First-principles data

Formula; Case; Theory; Remark; Result
H/Si(100)-(2×1) (1 ML, one H per dimer atom); "surface Si atom (bonded to 3 Si, and to Cu of the adsorbate; 0.1 Å below the adsorbate-free surface's top heavy atom) beside the adsorbed product of the step Si-H* + Cu(hfac)2 → Si-Cu(hfac)* + Hhfac, coverage 0.85 per nm²"; HSE06 ΔSCF on r2SCAN+rVV10 geometries; "its lab check passed, but had no case like this; the product may have lower forms"; "Si 2p3/2 core ionization energy (relative to the vacuum level of the surface with no adsorbate, calibrated using one experimental peak) 104.04 eV; Si 2p3/2 core-level shift with respect to the substrate line 0.13 eV"
bare, unpassivated (001) surface of the C54 polymorph of TiSi2; "surface Si atom (bonded to Si and 4 Ti, and to Ti of the adsorbate; level with the adsorbate-free surface's top heavy atom; one of 2 alike) beside intact adsorbed TiI4, coverage 0.64 per nm²"; PBEsol ΔSCF on r2SCAN+rVV10 geometries; "its lab check passed, but had no case like this; the thin slab distorts; the surface is metastable, as it has a lower form; partly dissociated, with a bond stretched by over 18%"; "Si 2p3/2 BE (vs. EF, one-point calibration to experiment) 99.24 eV; Si 2p3/2 core-level shift with respect to the substrate line 0.08 eV"
bare (10-10) face of beta-Si3N4; "surface Si atom (bonded to 3 N, and to N of the adsorbate; 0.4 Å above the adsorbate-free surface's top heavy atom; one of 2 alike) beside intact adsorbed Hf(NMe2)4, coverage 0.76 per nm²"; HSE06 ΔSCF on r2SCAN+rVV10 geometries; "its lab check passed, but had no case like this; at best metastable, as a reacted form is lower; a bond of the surface opens"; "Si 2p3/2 core ionization energy (relative to the vacuum level of the surface with no adsorbate, calibrated using one experimental peak) 108.05 eV; Si 2p3/2 core-level shift with respect to the substrate line 0.62 eV"
bare Pnma-NiSi(010) (shortest cell edge along b); "surface Si atom (bonded to 4 Ni and Si, and to Cl of the adsorbate; level with the adsorbate-free surface's top heavy atom) beside intact adsorbed GaCl3, coverage 0.89 per nm²"; r2SCAN ΔSCF on r2SCAN+rVV10 geometries; "its lab check passed, but had no case like this; the thin slab distorts; the surface is metastable, as it has a lower form; partly dissociated, with a bond stretched by over 18%; at best metastable, as a reacted form is lower"; "Si 2p3/2 BE (vs. EF, one-point calibration to experiment) 99.94 eV; Si 2p3/2 core-level shift with respect to the substrate line 0.37 eV; Si 2p3/2 core-level shift excluding final-state screening, relative to the same line of the substrate 0.31 eV; Si 2p3/2 XPS shift due to final-state effects, measured from the substrate's own peak 0.06 eV"
4H-SiC(000-1):H (one H on every first-layer C); "surface Si atom (bonded to 3 C, and to O of the adsorbate; 0.5 Å below the adsorbate-free surface's top heavy atom) beside adsorbed atomic O, coverage 1.02 per nm²"; PBEsol ΔSCF on r2SCAN+rVV10 geometries; "at best metastable, as a reacted form is lower; a bond of the surface opens"; "Si 2p3/2 core ionization energy (relative to the vacuum level of the surface with no adsorbate, calibrated using one experimental peak) 103.88 eV; Si 2p3/2 core-level shift with respect to the substrate line 0.44 eV"
adsorbate-free cubic-phase TaN(100) with structural distortion; "Si atom (in SiH2; bonded to 2 H, and to N of the surface) of reacted SiH3Cl (split into SiH2 (on N and Ta), H (on Ta) and Cl (on Ta)), coverage 0.65 per nm²"; PBEsol ΔSCF on r2SCAN+rVV10 geometries; "its lab check passed, but had no case like this; the thin slab distorts; the surface is metastable, as it has a lower form; the slab is probably too thin, so it may be 0.4 eV off; other products may be lower"; Si 2p3/2 BE (vs. EF, one-point calibration to experiment) 100.58 eV
bare, unpassivated (001) surface of the monoclinic polymorph of HfO2; "Si atom (in H5Si2; bonded to 3 H and Si) of reacted Si2H6 (split into H5Si2 (on Hf and O) and H (on Hf)), coverage 0.95 per nm²"; HSE06 ΔSCF on r2SCAN+rVV10 geometries; "its lab check passed, but had no case like this; the surface is metastable, as it has a lower form; other products may be lower"; Si 2p3/2 core ionization energy (relative to the vacuum level of the surface with no adsorbate, calibrated using one experimental peak) 106.12 eV
dehydrated amorphous SiO2 with strained, exposed Si sites and 1.4 free OH/nm²; "surface Si atom (bonded to 4 O, and to N of the adsorbate; 1.5 Å below the adsorbate-free surface's top heavy atom) beside intact adsorbed (3-aminopropyl)triethoxysilane, coverage 0.69 per nm²"; HSE06 ΔSCF on r2SCAN+rVV10 geometries; "its lab check passed, but had no case like this; one small patch, and a learned potential made the glass; the surface is metastable, as it has a lower form"; "Si 2p3/2 core ionization energy (relative to the vacuum level of the surface with no adsorbate, calibrated using one experimental peak) 109.23 eV; Si 2p3/2 core-level shift with respect to the substrate line 0.38 eV"